Simulation summary

| compound | method | remark | rate per path of hopping along the step's foot (25 °C) [s⁻¹] | rate per path of hopping along the step's foot (100 °C) [s⁻¹] | rate per path of hopping along the step's foot (250 °C) [s⁻¹] | rate per path of hopping along the step's foot (400 °C) [s⁻¹] |
|---|---|---|---|---|---|---|
| a single Pt adatom at an A step (with a square microfacet) of Ru(0001) | transition-state theory on r2SCAN+rVV10 with PBEsol's prefactor | this method missed its lab check on barriers; the slab's magnetism may be an artefact | 0.15 | 72 | 84000 | 4.2e+06 |